First-principles data

formula & space group & case & method & remark & electron effective mass [m0] & experiment \\
\hline
In$_2$MoWN$_6$ & R3 & - & PBEsol & doubtful & 0.80 & - \\
InGa$_4$PSb$_4$ & I$\bar{4}$ & - & SCAN+rVV10 & doubtful: the gap is so narrow that the bands may be inverted & 0.02 & - \\
ZrTiO4 & P-421m & - & r2SCAN+rVV10 & doubtful & 3.98 & - \\
MgCdHgS3 & C222 & - & rMS-RPBEl & - & 0.17 & - \\
Al$_3$AuO$_6$ & P$\bar{1}$ & at p = 2 GPa & SCAN+rVV10 & - & 2.32 & - \\
PbMn$_2$F$_6$ & P$\bar{3}$1m & - & LMBJ & - & 0.84 & - \\
InPS & C2/m & - & optB88-vdW & - & 0.23 & - \\
C$_{17}$H$_{15}$NO$_4$ & P1 & under biaxial strain of -1% in the (001) plane & rVV10 & doubtful & 5.05 & - \\
SiO$_2$ & P2$_1$/c & - & PBEsol & - & 0.51 & SiO2 (amorphous): electron mass 0.5 m_e (film, tunnelling effective mass, thermally grown thin oxide, Fowler-Nordheim tunnelling) \\
ordered AlTe$_{0.5}$Se$_{0.5}$ & P$\bar{6}$m2 & - & r2SCAN+D3(BJ) & - & 0.56 & - \\
C$_6$H$_2$Cl$_2$O$_4$ & P2$_1$/c & at p = 1.5 GPa & r2SCAN+D3(BJ) & - & 2.88 & - \\
LiAg2TaSe4 & I-4 & -3% uniaxial strain along [100] & PBEsol & doubtful & 0.75 & - \\
C18H10Te2 & P21/c & - & vdW-DF3-opt2 & doubtful & 1.86 & - \\
SnH$_8$ & I$\bar{4}$m2 & at p = 1 GPa & rev-vdW-DF2 & - & 0.52 & - \\
ScCuS$_2$ & R$\bar{3}$m & - & TASK & - & 0.87 & - \\
LuAgO$_2$ & P6$_3$/mmc & - & r2SCAN-L & - & 0.52 & - \\